Simulation summary

Measurements on SiO2 (amorphous) find a mean surface energy of 0.26 J/m² (296 K, total surface energy (enthalpy), heat of solution).
Q: What does Vashishta (force field) give for the (100) face of α-cristobalite SiO$_2$ in P4$_1$2$_1$2, #92 (7.6 Å film)?
A: The surface energy is 0.7 J/m2.

In experiments on HfTiO4 (orthorhombic, Pbcn), the optical gap is 3.42 eV (nanostructure, nanocrystalline sputtered film, allowed indirect transition, optical transmission).
Task: estimate the GW (G0W0@PBEsol) result for monoclinic HfTiO$_4$ in Pc, #7.
Answer: theoretical band gap 4.7 eV

Q: What does PBEsol give for the (100) face of orthorhombic Sn$_2$SSe in Pmn2$_1$, #31 (8.2 Å film)?
A: The surface energy is 0.4 J/m2.

Q: What does PBE give for the (111) face of Cu3Au-type Ni$_3$Pt (8.4 Å film)?
A: The surface energy is 1.7 J/m2.